Simulation summary

Pd2NiAu(11-20) slab in R-3m, 9.6 Å slab
functional: r2SCAN meta-GGA
density of states within about 0.2 eV of the Fermi level: 0.559 states/eV per atom
largest spin moment on one atom: 1.205 μB

rhombohedral Sb2Te3 in R-3m
functional: PBEsol+D3(BJ)
calculated gap between filled and empty levels: 0.070 eV

Pt2Cu3 in P42/m, (110) surface, 8.2 Å film
functional: HSE06 hybrid DFT
work function: 4.73 eV

HgGeSe in Pmn21, (100) surface, 7.8 Å film
functional: PBEsol+D3(BJ)
ionization energy: 4.66 eV

IrCo in P-6m2, (11-20) surface, 4.0 Å film
functional: DFT-LDA
calculated band gap: 0.00 eV

Ir3Ni(100) slab in I4/mmm, 7.5 Å slab
functional: r2SCAN meta-GGA
mean distance to the nearest neighbour: 2.579 Å
distance between the film's outermost nuclei: 5.520 Å
shortest distance between two atoms: 2.537 Å

Fe5PtPdNi3(110) slab in P4mm, 3.7 Å slab
functional: HSE06 hybrid DFT
remark: doubtful: it includes the strain energy of another functional's geometry
surface energy: 1.91 J/m2

Ta2PdSe6 in C2/m, Hf substituting for Ta, 1 in 6
functional: BEEF-vdW
density of states within about 0.4 eV of the Fermi level: 0.250 states/eV per atom

Li5CuO4, (100)-cut slab, slab thickness of about 10 Å, surface indexed in the ordered cell
functional: TASK
electron affinity: 2.67 eV

pyrite-type PbO2 in Pa-3, substitutional Sb on the Pb site (Sb_Pb), sublattice concentration 1/8
functional: HSE06 hybrid DFT
calculated gap between filled and empty levels: 0.000 eV

Bi3Sb3S4Te5 in P1
functional: r²SCAN+D3(BJ)
calculated widest gap near the Fermi level: 0.791 eV
calculated gap between filled and empty levels: 0.791 eV

MoInF6 in R-3, substitutional W on the Mo site (W_Mo), sublattice concentration 1/4
functional: DFT (PBEsol)
calculated gap between filled and empty levels: 0.109 eV

VRh(100) slab in Cmmm, 8.6 Å slab
functional: HSE06 hybrid DFT
remark: doubtful: it includes the strain energy of another functional's geometry
surface energy: 3.23 J/m2

K2MoO2S2(001) slab in C2/c, 8.2 Å slab
functional: r2SCAN meta-GGA
ionization energy: 6.11 eV

TiMo4S8Se2 in Cm, 2D sheet, layer count 2
functional: r²SCAN+D3(BJ)
cleavage energy: 0.49 J/m2

SrW2O6(010) slab in C2/m, 13.2 Å slab
functional: DFT (PBEsol)
surface energy: 1.00 J/m2